Calculated properties

1. (112̄0) lithium bismuthate surface (R3̄c, rhombohedral), 5.4-Å-thick slab: LDA electron affinity χ 6.76 eV
2. (001) ordered Sn₀.₅Ge₀.₅O₂ surface (I4₁/a, tetragonal), 5.4-Å-thick slab: r2SCAN electron affinity χ 6.12 eV
3. (110) ordered Sn₀.₅Si₀.₅O₂ surface (C222₁, orthorhombic), 15.4-Å-thick slab: HSE06 electron affinity χ 5.14 eV
4. GaAlSbBi, film, in (112̄0) orientation,, ≈9-Å-thick layer, indices in the ordered crystal's lattice basis: PBE electron affinity χ 3.84 eV